Simulation summary

Pd8AuGe2 (C2/m, monoclinic)
functional: HSE06
density of states within about 0.4 eV of the Fermi level: 0.288 states/eV per atom

MgSiB4 (Cmmm)
functional: WC
density of states within about 0.4 eV of the Fermi level: 0.152 states/eV per atom

Ti4SnSe6Te4 (P3m1, trigonal)
functional: HSE06
density of states within about 0.4 eV of the Fermi level: 0.273 states/eV per atom

BaY2Se3 (P-3m1, trigonal), P3m1 chemical order, 33% hetero-pairs
functional: PBEsol
density of states within about 0.4 eV of the Fermi level: 0.425 states/eV per atom
energy relative to the C2/m order: 0.000 meV/atom

V2FeIr9 (P4/mmm, tetragonal)
functional: PBEsol
remark: not the ground state
density of states within about 0.4 eV of the Fermi level: 0.770 states/eV per atom
spin polarisation near the Fermi level: 3.72 %
shear modulus (Hill average): 219.4 GPa
Young's modulus (Hill average): 541.9 GPa
elastic constant C11: 555.2 GPa
elastic constant C12: 234.1 GPa

Y9Al3SO2 (P-3m1, trigonal), -0.75% axial strain in the [0001] direction
functional: PBEsol
density of states within about 0.4 eV of the Fermi level: 0.586 states/eV per atom
energy relative to the unstrained cell: 0.408 meV/atom
uniaxial stress, positive in tension: -0.787 GPa

MnGaSn (I4/mmm, tetragonal), spin-paired calculation
functional: WC
density of states within about 0.4 eV of the Fermi level: 1.127 states/eV per atom

CdGeTeO6 (P-31m, trigonal), under biaxial strain of -1.5% in the (0001) plane
functional: rev-vdW-DF2
density of states within about 0.4 eV of the Fermi level: 0.576 states/eV per atom
energy relative to the unstrained cell: 5.866 meV/atom
mean in-plane stress, positive in tension: -4.705 GPa